First-principles data

ZnBa2SeO6 (Fm-3m) / DFT-r2SCAN / reflectivity R(λ = 589 nm) 13.86 % / index of refraction n for 589 nm light 2.143 / extinction coefficient at 589 nm 0.269 / index of refraction n for 193 nm light 2.348 / extinction coefficient at 193 nm 0.534
Al5AgTi4 (P4/mmm), +0.8% [001] uniaxial strain / DFT-r2SCAN / reflectivity R(λ = 589 nm) 51.35 % / index of refraction n for 589 nm light 3.118 / extinction coefficient at 589 nm 2.946 / index of refraction n for 193 nm light 1.518 / extinction coefficient at 193 nm 2.619
Hf4SiC3 (P63/mmc) / DFT-r2SCAN / reflectivity R(λ = 589 nm) 49.30 % / index of refraction n for 589 nm light 3.099 / extinction coefficient at 589 nm 2.766 / index of refraction n for 193 nm light 1.961 / extinction coefficient at 193 nm 1.810
MoNb2Ge2Si4 (C2), pressure: 6 GPa / DFT-PBEsol / reflectivity R(λ = 589 nm) 51.97 % / index of refraction n for 589 nm light 4.979 / extinction coefficient at 589 nm 2.391 / index of refraction n for 193 nm light 1.994 / extinction coefficient at 193 nm 3.556
V2NbC (Cmcm) / MS-B86bl / reflectivity R(λ = 589 nm) 54.56 % / index of refraction n for 589 nm light 4.034 / extinction coefficient at 589 nm 3.189 / index of refraction n for 193 nm light 1.660 / extinction coefficient at 193 nm 2.535
orthorhombic barium metasilicate, biaxially strained by -1.2% in the (001) plane / HSE06+BSE / reflectivity R(λ = 589 nm) 7.814 % / index of refraction n for 589 nm light 1.776; vs experimental value: unstrained BaSiO3 (P212121): refractive index = 1.67
Mo2N (I41/amd), +2.4% uniaxial strain along [110] / DFT-PBEsol / reflectivity R(λ = 589 nm) 58.87 % / index of refraction n for 589 nm light 4.362 / index of refraction n for 193 nm light 1.398
β′-RuTa, +0.75% [001] uniaxial strain / DFT-r2SCAN / reflectivity R(λ = 589 nm) 49.88 % / index of refraction n for 589 nm light 3.955 / extinction coefficient at 589 nm 2.648 / index of refraction n for 193 nm light 1.465 / extinction coefficient at 193 nm 3.310
BiNiPbF (P4/nmm), ε = +1.5% along [001], all other strain components zero / DFT-r2SCAN / reflectivity R(λ = 589 nm) 48.44 % / index of refraction n for 589 nm light 3.019 / extinction coefficient at 589 nm 2.696 / index of refraction n for 193 nm light 1.058 / extinction coefficient at 193 nm 1.709
Nb6CoRh (Pm-3) / DFT (LDA) / reflectivity R(λ = 589 nm) 69.51 % / index of refraction n for 589 nm light 3.689 / extinction coefficient at 589 nm 5.139 / index of refraction n for 193 nm light 1.189 / extinction coefficient at 193 nm 2.884
CrTa3Zr2 (R-3m) / DFT-PBEsol / reflectivity R(λ = 589 nm) 61.74 % / index of refraction n for 589 nm light 4.054 / extinction coefficient at 589 nm 4.104 / index of refraction n for 193 nm light 1.392 / extinction coefficient at 193 nm 2.707
SnInCuSe4 (Imma) / DFT-PBEsol / reflectivity R(λ = 589 nm) 34.33 % / index of refraction n for 589 nm light 3.646 / extinction coefficient at 589 nm 0.789 / index of refraction n for 193 nm light 1.531 / extinction coefficient at 193 nm 2.080